Simulation summary

Ni [I4/mmm], under +1.5% of biaxial strain in the (001) plane
functional: DFT-PBE
cell parameter a: 2.525 Å
c lattice constant: 3.460 Å

ordered Sc$_{0.5}$Al$_{0.5}$N [Pna2$_1$]
functional: PBE0
computed max. energy gap near E$_F$: 5.066 eV
computed energy of the lowest unoccupied state relative to the highest occupied state: 5.066 eV

hafnium tin sulfide HfSnS$_4$ [P$\bar{3}$m1], neutral Li at an interstitial site, 24-atom cell, from the pure elements
functional: DFT-PBE
remark: doubtful: it includes the strain energy of another functional's geometry
E$_f$: -1.56 eV

WMoSe2Te2 [P-6m2], Sb substituting for Mo, 1 in 4
functional: rev-vdW-DF2
cell parameter a: 3.518 Å
c lattice constant: 13.30 Å
average of the 6 shortest interatomic distances from the doping site: 2.733 Å
atomic volume change ΔΩ/Ω$_0$: 4.010 %

lithium bismuth antimonide Li$_9$Bi$_2$Sb [Immm], (001)-oriented surface, 7.0 Å film
functional: r2SCAN+D3(BJ)
electron affinity: 3.39 eV

titanium tantalum germanide TiTaGe$_2$ [Amm2]
functional: DFT (LDA)
lowest Γ-point phonon frequency excluding acoustic modes (imaginary reported as negative): 94.94 1/cm

cadmium aluminum tin oxide CdAl$_2$SnO$_6$ [P$\bar{3}$m1], neutral Li at an interstitial site, 30-atom cell
functional: r2SCAN+D3(BJ)
largest displacement magnitude among host-lattice atoms: 2.200 Å

sodium manganese telluride Na$_6$MnTe$_4$ [P6$_3$mc], substitutional Sb impurity at the Te site (7-fold site), 12.5% Sb
functional: WC
net magnetic moment of the simulation cell (spin only): 9 μB
largest local magnetic moment (spin contribution): 4.441 μB

ordered Mg$_{0.25}$Cd$_{0.75}$O [P$\bar{4}$3m]
functional: DFT-PBEsol
cell volume per atom: 15.1 Å³ per atom

ordered Si$_{1.5}$Ge$_{0.5}$C (100) [Imm2], 4.9 Å film
functional: DFT (LDA)
vacuum work function: 5.23 eV

ordered Hf$_{0.5}$Zr$_{0.5}$N (110) [P4/mmm], 9.0 Å film
functional: DFT-PBEsol
surface energy: 1.69 J/m2

CsErS4 [P4/nbm]
functional: DFT-PBEsol
remark: not the ground state
cell volume per atom: 24.3 Å³ per atom

ordered Mo$_{0.5}$W$_{0.5}$Si$_2$ (100) [Cmmm], 9.0 Å film
functional: LDA (VWN)
computed bandgap: 0.00 eV

osbornite (TiN), (001)-oriented surface, 12.8 Å film
functional: PBE+rVV10L
mean density of states in a window of roughly ±0.2 eV centred on E$_F$: 0.374 states/eV per atom

LiInTa2N4 [F222]
functional: WC
mean density of states in a window of roughly ±0.4 eV centred on E$_F$: 0.272 states/eV per atom

SnSi2Ge3 [I-4m2]
functional: MACE-MPA-0 (machine-learned potential)
cell volume per atom: 23.9 Å³ per atom